Computed values

crystal & space group & functional & result \\
\hline
Bi3Te4O10Cl5 & No. 12 & r²SCAN+rVV10 & average QTAIM atomic volume of Bi 18.3 Å³; average QTAIM atomic volume of Te 17.8 Å³; average QTAIM atomic volume of Cl 28.3 Å³; average QTAIM atomic volume of O 13.8 Å³ \\
Ca2NiRh3Sn4 & P-4m2 & r²SCAN & average QTAIM atomic volume of Ca 14.7 Å³; average QTAIM atomic volume of Ni 17.4 Å³; average QTAIM atomic volume of Rh 24.4 Å³; average QTAIM atomic volume of Sn 22.8 Å³ \\
Mg5Zn4 & No. 193 & r²SCAN & average QTAIM atomic volume of Mg 7.0 Å³; average QTAIM atomic volume of Zn 32.4 Å³ \\
La2ZnVO6 & No. 14 & r²SCAN+U & average QTAIM atomic volume of La 17.4 Å³; average QTAIM atomic volume of Zn 8.3 Å³; average QTAIM atomic volume of V 6.7 Å³; average QTAIM atomic volume of O 12.0 Å³ \\
La2Zn3Ga4Sn & No. 115 & r²SCAN & average QTAIM atomic volume of La 23.5 Å³; average QTAIM atomic volume of Zn 17.6 Å³; average QTAIM atomic volume of Ga 20.3 Å³; average QTAIM atomic volume of Sn 25.3 Å³ \\
Cs2BaNpO5 & No. 71 & r²SCAN+U & average QTAIM atomic volume of Cs 33.7 Å³; average QTAIM atomic volume of Ba 27.0 Å³; average QTAIM atomic volume of Np 13.6 Å³; average QTAIM atomic volume of O 15.7 Å³ \\
ScMgPdSn & F-43m & r²SCAN & average QTAIM atomic volume of Sc 11.7 Å³; average QTAIM atomic volume of Mg 6.1 Å³; average QTAIM atomic volume of Pd 27.5 Å³; average QTAIM atomic volume of Sn 32.1 Å³ \\
KBaMnCl5 & No. 15 & r²SCAN+U+rVV10 & average QTAIM atomic volume of K 22.9 Å³; average QTAIM atomic volume of Ba 27.8 Å³; average QTAIM atomic volume of Mn 14.3 Å³; average QTAIM atomic volume of Cl 38.2 Å³ \\
BaNp2F11 & No. 46 & r²SCAN+U & average QTAIM atomic volume of Ba 24.6 Å³; average QTAIM atomic volume of Np 15.5 Å³; average QTAIM atomic volume of F 16.5 Å³ \\
NbVB4 & Immm & r²SCAN & average QTAIM atomic volume of Nb 10.9 Å³; average QTAIM atomic volume of V 8.6 Å³; average QTAIM atomic volume of B 8.0 Å³ \\
YCo4Sn2Ge4 & No. 121 & r²SCAN & average QTAIM atomic volume of Y 15.4 Å³; average QTAIM atomic volume of Co 13.0 Å³; average QTAIM atomic volume of Sn 20.2 Å³; average QTAIM atomic volume of Ge 17.7 Å³ \\
Hf2Ru3Sb2 & No. 160 & r²SCAN & average QTAIM atomic volume of Hf 13.6 Å³; average QTAIM atomic volume of Ru 18.9 Å³; average QTAIM atomic volume of Sb 21.4 Å³ \\
Ru3Al2Si3 & No. 2 & r²SCAN & average QTAIM atomic volume of Ru 20.4 Å³; average QTAIM atomic volume of Al 6.2 Å³; average QTAIM atomic volume of Si 12.5 Å³ \\
Pd5RhTe12 & No. 12 & r²SCAN+rVV10 & average QTAIM atomic volume of Pd 17.9 Å³; average QTAIM atomic volume of Rh 17.8 Å³; average QTAIM atomic volume of Te 29.3 Å³ \\
C11H14N2O4 & No. 4 & r²SCAN+rVV10 & average QTAIM atomic volume of C 9.2 Å³; average QTAIM atomic volume of H 4.9 Å³; average QTAIM atomic volume of O 17.0 Å³; average QTAIM atomic volume of N 13.0 Å³ \\
C10H4N2S2 & P-1 & r²SCAN+rVV10 & average QTAIM atomic volume of C 10.6 Å³; average QTAIM atomic volume of H 5.7 Å³; average QTAIM atomic volume of N 21.8 Å³; average QTAIM atomic volume of S 22.7 Å³ \\